Calculated properties

Q: What does PBEsol give for cubic LaH₂(110) (film thickness 5.9 Å)?
A: The vacuum work function is 1.86 eV.

Q: What does PBE+D3 give for pyrite CuS₂(001) (film thickness 5.7 Å)?
A: The vacuum work function is 5.19 eV.

Task: estimate the r2SCAN result for orthorhombic titanium molybdenum nitride Ti₃MoN₂(010) (space group Imm2, orthorhombic) (film thickness 4.1 Å).
Answer: vacuum work function 3.29 eV

Q: What does r2SCAN give for the (100) surface of CaCu2Si2 (space group I4/mmm) (8.1 Å film)?
A: The vacuum work function is 4.17 eV.

Task: estimate the PBE+D3(BJ) result for a freestanding sheet of monoclinic tantalum tungsten selenide TaWSe₄ (space group C2/m, monoclinic) (1-layer-thick film).
Answer: vacuum work function 5.27 eV

Q: What does PBE give for orthorhombic tantalum tungsten oxide TaWO₄(010) (space group Cmmm, orthorhombic) (film thickness 10.7 Å)?
A: The vacuum work function is 4.61 eV.

Task: estimate the PBE result for the (010) surface of Ni2SiGe (space group Pmc21) (11.5 Å film).
Answer: vacuum work function 4.33 eV

Q: What does LDA give for a (001)-oriented film of strontium manganese oxide Sr₂MnO₄ (thickness: approx. 12 Å) (remark: not the ground state)?
A: The vacuum work function is 3.52 eV.

Task: estimate the PBE+rVV10L result for a (111)-oriented film of Co (ca. 8 Å thick, outermost cobalt exchanged for nickel).
Answer: vacuum work function 4.96 eV

Q: What does PBEsol give for monoclinic C3 N3 Nb4 V2(100) (space group C2/m, monoclinic) (film thickness 13.7 Å)?
A: The vacuum work function is 3.96 eV.

Q: What does r2SCAN give for tetragonal Mn-Au compound MnAu₄(110) (space group I4/m, tetragonal) (film thickness 13.7 Å)?
A: The vacuum work function is 4.85 eV.

Task: estimate the LDA result for chlorine replacing sulfur (site 2 of 3) in a sheet of Ge2 S3 Se1 (substituted fraction x = 1/18) (remark: doubtful).
Answer: vacuum work function 5.86 eV

Q: What does PBEsol give for the (110) surface of LiBi (space group P4/mmm) (4.7 Å film)?
A: The vacuum work function is 3.52 eV.

Q: What does PBEsol give for the (100) surface of CoNi2Si6 (space group Immm) (7.6 Å film)?
A: The vacuum work function is 4.97 eV.

Q: What does PBE give for orthorhombic cobalt tungsten phosphide CoWP(100) (space group Pnma, orthorhombic) (film thickness 11.6 Å)?
A: The vacuum work function is 4.94 eV.

Q: What does PBE+U give for a (100)-oriented film of palladium platinum cobalt oxide Pd₂PtCo₃O₆ (around 13 Å in thickness, indices relative to the ordered structure's axes, outermost O exchanged for S)?
A: The vacuum work function is 5.15 eV.

Q: What does PBE give for tetragonal Rh-Cu-Al compound RhCuAl₄(100) (space group I422, tetragonal) (film thickness 12.1 Å)?
A: The vacuum work function is 4.26 eV.

Q: What does PBEsol give for the (11-20) surface of Ti (space group P6/mmm) (11.4 Å film)?
A: The vacuum work function is 4.44 eV.
Experiment gives Ti (P63/mmc) a work function of 4.1 eV (approximate value, photoelectric threshold).

Task: estimate the PBE result for tetragonal lanthanum nickel silicide LaNi₂Si₂(100) (space group I4/mmm, tetragonal) (film thickness 4.1 Å).
Answer: vacuum work function 3.75 eV

Task: estimate the LDA result for orthorhombic indium antimonide InSb(010) (space group Pmmn, orthorhombic) (film thickness 11.7 Å).
Answer: vacuum work function 4.55 eV
As measured, InSb (F-43m) has a work function of 4.62 eV.

Task: estimate the PBE result for the (110) surface of L10 MnGa (space group P4/mmm) (3.8 Å film).
Answer: vacuum work function 4.37 eV

Task: estimate the vdW-DF2 result for the (11-20) surface of RuCo3Ni2 (space group P3m1) (7.6 Å film).
Answer: vacuum work function 4.28 eV

Task: estimate the PBE result for the (100) surface of Li4Mg (space group C2/m) (6.8 Å film).
Answer: vacuum work function 3.08 eV

Task: estimate the WC result for trigonal W-Ta compound W₂Ta(101̄0) (space group P3̄m1, trigonal) (film thickness 15.8 Å).
Answer: vacuum work function 4.35 eV